Task: estimate the HSE03 result for the (100) surface of Ta₃Ge₂ [P4/mbm, no. 127] (film 10.2 angstroms in thickness) (remark: doubtful: it includes the strain energy of another functional's geometry).
Answer: surface energy 2.18 J/m²

Q: What does DFT (PBEsol) give for the (11-20) surface of YScCu2O4 [P-3m1] (6.7 Å film)?
A: The surface energy is 0.91 J/m².

Q: What does DFT (PBEsol) give for the (001) surface of YZr₅Zn₆ [Immm, no. 71] (film 21.2 angstroms in thickness)?
A: The surface energy is 1.85 J/m².

Q: What does r2SCAN meta-GGA give for the (100) surface of CsBi₂F₇ [Cmmm, no. 65] (film 7.3 angstroms in thickness)?
A: The surface energy is 0.29 J/m².

Task: estimate the r2SCAN meta-GGA result for the (100) surface of IrCoNi2Al4 [I4mm] (10.0 Å film).
Answer: surface energy 1.97 J/m²

Task: estimate the r2SCAN meta-GGA result for the (110) surface of ZrTi₄Mn [C2/m, no. 12] (film 7.8 angstroms in thickness) (remark: doubtful: the cells may differ in a second way, such as a distortion that only some of them made, so their differences needn't come from the stated change).
Answer: surface energy 1.79 J/m²

Q: What does HISS give for the (010) surface of ordered CdS₀.₂Se₀.₂Te₀.₆ [Cm, no. 8] (film 6.7 angstroms in thickness) (remark: doubtful: it includes the strain energy of another functional's geometry)?
A: The surface energy is 0.32 J/m².

Task: estimate the r2SCAN meta-GGA result for the (100) surface of SnS [I4/m] (11.1 Å film).
Answer: surface energy 0.07 J/m²

Q: What does BEEF-vdW give for the (112̄0) surface of ordered Cd₀.₅Hg₀.₅S₀.₅Se₀.₅ [P3m1, no. 156] (film 10.6 angstroms in thickness) (remark: doubtful: it includes the strain energy of another functional's geometry)?
A: The surface energy is 0.23 J/m².

Task: estimate the r2SCAN meta-GGA result for the (110) surface of Mg₂Cr₂O₇ [C2/m, no. 12] (film 14.8 angstroms in thickness).
Answer: surface energy 0.61 J/m²

Q: What does rMS-RPBEl give for the (101̄0) surface of Zn₂Al₃ [P3̄m1, no. 164] (film 9.7 angstroms in thickness) (remark: doubtful: it includes the strain energy of another functional's geometry)?
A: The surface energy is 0.94 J/m².

Q: What does r2SCAN meta-GGA give for the (101̄1) surface of Pd₂AuSn₄ [R3̄m, no. 166] (film 3.7 angstroms in thickness)?
A: The surface energy is 0.68 J/m².

Q: What does DFT (PBEsol) give for the (100) surface of SrHF [P4/nmm, no. 129] (film 14.3 angstroms in thickness)?
A: The surface energy is 0.54 J/m².

Task: estimate the r2SCAN meta-GGA result for the (110) surface of Co₂Pt₂Cu [Imm2, no. 44] (film 8.5 angstroms in thickness).
Answer: surface energy 1.63 J/m²

Q: What does DFT (PBEsol) give for the (001) surface of Au₃Cu₂ [Immm, no. 71] (film 15.0 angstroms in thickness)?
A: The surface energy is 1.33 J/m².
Measurements on Cu0.4Au0.6 (alloy) find a mean surface energy of 0.91 J/m² (1123 K).

Task: estimate the r2SCAN meta-GGA result for the (311) surface of L12 Ni₃Ge [Pm3̄m, no. 221] (film 6.4 angstroms in thickness).
Answer: surface energy 2.23 J/m²